a periodically repeated stack of (001)-oriented TiO2 and HfO2 layers on a common anatase lattice (1 + 1 cation layers per period, relaxed at zero stress, C2) was studied in PBEsol (remark: not checked against measurements), where its lowest zone-center optical phonon (12-atom cell, no LO-TO splitting) equals 93 cm-1 and its highest zone-center optical phonon (12-atom cell, no LO-TO splitting) equals 848 cm-1.
An S atom (in C7H12HfNS; bonded to H and Hf; accepting an H bond from O, donating an H bond to O) of the adsorbed product of the step O-Hf(C5H5)(NMe2)2* + H2S → O-Hf(C5H5)(NMe2)(SH)* + HNMe2 (earlier: HfCp(NMe2)3 binds at O-H and loses NMe2 as HNMe2) on low-cristobalite SiO2 (101) facet terminated by single silanols at 4.9/nm² (coverage = 0.61/nm2) was studied in r2SCAN+rVV10 (remark: the product may have lower forms), where its bond length S-H equals 1.35 Å, its bond length S-Hf equals 2.47 Å, its hydrogen-bond length from H to its acceptor (accepted from O) equals 2.21 Å, its hydrogen-bond length from H to its acceptor (donated to O) equals 2.23 Å and its height above the adsorbate-free surface's top heavy atom equals 2.2 Å.